First-principles data

## LaPt2CuZn (I-4m2, #119)
r2SCAN results
bulk modulus B0: 121 GPa

## Fe4RhPt (F-43m)
r2SCAN results
magnetization M: 2.1 Bohr magnetons per atom

## Y2RhIrGa2 (Pmc21, #26)
r2SCAN results
average volume per atom: 19 Å³ per atom

## Ca12PdZn6 (Im-3, #204)
r2SCAN results
imaginary dielectric function ε2 (interband only) at 0.5 eV: 104
imaginary dielectric function ε2 (interband only) at 0.75 eV: 52
imaginary dielectric function ε2 (interband only) at 1 eV: 28
imaginary dielectric function ε2 (interband only) at 1.25 eV: 19
imaginary dielectric function ε2 (interband only) at 1.5 eV: 17
imaginary dielectric function ε2 (interband only) at 2 eV: 7.4

## Pd14ZnBi (P4/mmm, #123)
r2SCAN results
computed band gap: 0.0 eV

## AgAuIn4 (P4/mmm, #123)
r2SCAN results
L*: 92
CIELAB a* (+ red, − green): -2
yellowness (b*): -1
colour coordinate C* (CIELAB): 3

## Ti3Ni4Bi2Sb2 (I-42m, #121)
r2SCAN results
effective mass of electrons in the (001) plane: 1.9 mₑ
electron effective mass along c: 0.69 mₑ

## Ho12Pt7In (I4/mcm, #140)
r2SCAN results
N(EF) with SOC: 0.71 per eV per atom